{"compound": "Mn2RuPtSb2", "space_group": "Pmn21", "method": "optB88-vdW", "net moment [μB per atom]": 1.08}
{"compound": "HfNbCrN3", "space_group": "P3m1", "system": "+2% uniaxial strain along [0001]", "method": "PBE", "net moment [μB per atom]": 0.39}
{"compound": "Fe3P2O10", "space_group": "C2/m, no. 12", "system": "+2% strain along [100], no Poisson relaxation", "method": "BLYP", "net moment [μB per atom]": 0.78}
{"compound": "Nd2NiO4", "space_group": "Fmmm, no. 69", "method": "HSE06", "net moment [μB per atom]": 0.00}